Calculated properties

TiPt3Si4 in Pm, at 1.5 GPa by PBE -> volume per atom 15 Å³ per atom
BaSnHf<sub>2</sub>O<sub>6</sub> in No. 25, +1.6% equibiaxial strain in (001) by GLLB-SC (remark: doubtful) -> m<sub>h</sub>* (harmonic average over directions) 1.998 m_0